{"formula": "Ba₂Al₃", "sg": "#2", "case": "neutral aluminum-site vacancy (VAl) (site 2 of 2), 30-atom host supercell", "xc": "hybrid DFT (HSE06)", "N(E) within ~0.4 eV of E_F [states/eV per atom]": 0.486}